Calculated properties

Crystal	System	Functional	Shortest bond from adsorbate O to surface Ru [Å]	Longest O-C bond length within the adsorbate [Å]	C-H bond length within the adsorbate [Å]	O-H bond length within the adsorbate [Å]
HCOOH/Ru(0001) with 1.3 preadsorbed C6H5C2H5 per nm²	1.59 nm² cell, PhEt: ethylbenzene	rev-vdW-DF2	2.21	1.31	1.10	1.04